According to PBE+D3, ordered CdBiO2Br0.5Cl0.5 (Pm, no. 6) has a V/N of 20 Å³ per atom.
Experiment gives Nb2O5 (phase not stated) an ionisation energy of 7.79 eV. At the DFT-LDA level, the (010) surface of Nb2O5 (Pmmn) (12.8 Å film) shows a VBM depth below vacuum of 6.0 eV.
At the r2SCAN meta-GGA level, an atomically thin sheet of vanadium oxymonochloride (VOCl) (Pmmn, no. 59) (2 layers) shows a net magnetization of 0.7 Bohr magnetons per atom.
At the RPBE level, the (001) surface of TiNiSi2 (Pmmn, no. 59) (4.8 Å film) shows a WF of 3.6 eV.
At the DFT (PBEsol) level, a neutral germanium vacancy defect (Vac_Ge) in Pt3PdGeSi3 (Pm, no. 6) (32-atom cell) shows an average outward relaxation of the first-neighbor shell around the defect of -0.049 angstrom and a largest displacement of a host atom of 0.161 angstrom.
According to DFT (PBE), the (0001) surface of dhcp Co (P63/mmc) (14.1 Å film) has a DOS within ~0.2 eV of E_F of 0.900 states/eV per atom, a spin polarization near the Fermi level of -66.01 % and a maximum atom-resolved spin moment of 1.712 μ_B.
According to DFT (PBE), the (010) surface of Na2MnCl4 (Pbam) (18.1 Å film) has an electron affinity (EA) of 3.4 eV.
Experimentally, bulk In0.5Ga0.5Sb (alloy, F-43m) has a band gap of 0.43 eV. According to HSE06 hybrid DFT, the (11-20) surface of ordered In0.5Ga0.5Sb (P3m1, no. 156) (8.9 Å film) has a theoretical bandgap of 1.5 eV.